Computed values

[DD-r2SCAN] baddeleyite-type HfO₂, interstitial ruthenium atom (Ruᵢ), total magnetic moment 1 μB for q = +1 and 0 μB for q = 0 (remark: the host also self-traps holes; such values missed their lab check): Eem for hole capture at q = 0 (vertical, if radiative) = 3.55 eV, vertical valence-band-to-defect transition energy, initial charge +1 = 5.43 eV
[HISS] beta-Si₃N₄, interstitial iridium atom (Irᵢ), net magnetization 1 μB (q = -2), 0 μB (q = -3), metastable geometry for q = -3 (remark: one charge is never the lowest (negative U); such values missed their lab check): vertical optical emission energy, conduction band to defect, charge -2 before capture = 0.68 eV, vertical photoionisation energy for electron release from charge state -3 = 2.21 eV, Eem for hole capture at q = -3 (vertical, if radiative) = 4.41 eV, vertical valence-band-to-defect transition energy, initial charge -2 = 5.95 eV